Cs₅Rb₃Sn₄Cl₁₆ (Pmc2₁) by r²SCAN+rVV10 -> formation energy -1.85 eV/atom
Ba2BeP2 (Ibam) by GGA-PBE -> formation energy -0.91 eV/atom
Cs₂KTiF₆ (Immm) by r²SCAN+U -> formation energy -3.38 eV/atom
CeZrF₇ (P2₁) by r²SCAN+U -> formation energy -4.22 eV/atom
LuRuGe (P-62m) by r²SCAN -> formation energy -0.79 eV/atom
RbLuTe2 (R-3m) by r²SCAN+rVV10 -> formation energy -1.57 eV/atom
PbFCl-type yttrium fluorosulfide by GGA-PBE -> formation energy -3.00 eV/atom
Cu₂Be (Pnma), nonmagnetic calculation by r²SCAN -> formation energy -0.05 eV/atom
MnRh (Pnma) by r²SCAN -> formation energy -0.33 eV/atom
Ni₃Cr₂O₆ (C2/m) by r²SCAN+U -> formation energy -1.69 eV/atom
vanadium(V) bromide (Pmmn) by r²SCAN+D4 -> formation energy -0.74 eV/atom
Li₂MgGeSe₄ (I4̄2m) by HSEsol -> formation energy -1.02 eV/atom
Cs₂NiReO₆ (P1̄) by r²SCAN+U -> formation energy -1.75 eV/atom
NpCoB₄ (I4/mmm) by r²SCAN -> formation energy -0.52 eV/atom
ErNi2B2 (C2/c), no spin by GGA-PBE -> formation energy -0.57 eV/atom
WOsPt (P2₁/m) by r²SCAN -> formation energy -0.15 eV/atom